First-principles data

- CsInMo₂O₈ [No. 164], -1.2% uniaxial strain parallel to [112̄0]: MACE-MPA-0 (machine-learned potential) ΔE vs. the undeformed cell -0.411 meV atom⁻¹, uniaxial stress σ (positive in tension) -0.391 GPa
- CaSb [P63/mmc], +4.5% biaxial strain in the (0001) plane, other dimensions held: DFT (PBEsol) (remark: doubtful: the k-mesh, or the interpolation on it, may be too coarse) ΔE vs. the undeformed cell 35.37 meV atom⁻¹, mean in-plane normal stress in the tension-positive convention 3.634 GPa
- BaSrAg₂Au₂Sn₂Se₈ [No. 3], ε_biax = +2% in the (001) plane, all other strains zero: PET-MAD-S 1.6 (machine-learned potential) ΔE vs. the undeformed cell 5.493 meV atom⁻¹, mean in-plane normal stress in the tension-positive convention 1.503 GPa
- rock-salt PbTe [No. 225], +2.4% [110]/[001] shear strain: GFN1-xTB (tight binding) ΔE vs. the undeformed cell 0.801 meV atom⁻¹, τ_shear 0.335 GPa
- Ga₄Al₃SbAs₆ [No. 160], +2.25% [112̄0]/[0001] shear strain: DFT (PBEsol) ΔE vs. the undeformed cell 1.261 meV atom⁻¹, τ_shear 0.764 GPa
- AgAlO2 [P63/mmc], +1.2% shear strain between [11-20] and [1-100]: DFT (PBEsol) ΔE vs. the undeformed cell 0.533 meV atom⁻¹, τ_shear 1.282 GPa
- In5PAs4 [Imm2], +2.25% biaxial strain in the (100) plane, other dimensions held: DFT (PBEsol) ΔE vs. the undeformed cell 10.46 meV atom⁻¹, mean in-plane normal stress in the tension-positive convention 2.841 GPa
- alpha-PbO [P4/nmm], +1% uniaxial strain along [110]: rVV10 ΔE vs. the undeformed cell 0.669 meV atom⁻¹, uniaxial stress σ (positive in tension) 1.031 GPa
- V₄Co₅Sb₅ [No. 82], (100) biaxial strain, ε = +2%: DFT (r2SCAN) ΔE vs. the undeformed cell 10.95 meV atom⁻¹, mean in-plane normal stress in the tension-positive convention 5.130 GPa
- B2 PdAl [Pm-3m], +1.6% biaxial strain in the (001) plane, other dimensions held: EAM (force field) ΔE vs. the undeformed cell 3.949 meV atom⁻¹, mean in-plane normal stress in the tension-positive convention 2.470 GPa
- hexagonal La₂O₂S [No. 164], (0001) biaxial strain, ε = +4.5%: DFT (PBEsol) ΔE vs. the undeformed cell 39.78 meV atom⁻¹, mean in-plane normal stress in the tension-positive convention 6.768 GPa
- TaAs2 [C2/m], +1% biaxial strain in the (001) plane: DFT (r2SCAN) ΔE vs. the undeformed cell 3.335 meV atom⁻¹, mean in-plane normal stress in the tension-positive convention 2.953 GPa
- Ta₂Se₃ [No. 11], (100) biaxial strain, ε = -0.75%: PET-OMAD-S (machine-learned potential) ΔE vs. the undeformed cell 1.097 meV atom⁻¹, mean in-plane normal stress in the tension-positive convention -1.244 GPa
- beta-PbO₂, (110) biaxial strain, ε = +1%: DFT (LDA) ΔE vs. the undeformed cell 2.943 meV atom⁻¹, mean in-plane normal stress in the tension-positive convention 3.716 GPa
- Sb₂SSeTe [No. 12], (100) biaxial strain, ε = -3%: PBEsol+D3 ΔE vs. the undeformed cell 14.20 meV atom⁻¹, mean in-plane normal stress in the tension-positive convention -2.962 GPa
- stannite-type Cu₂HgSiTe₄, +2% strain along the [100] axis, no transverse cell relaxation: DFT (PBEsol) ΔE vs. the undeformed cell 2.434 meV atom⁻¹, uniaxial stress σ (positive in tension) 1.447 GPa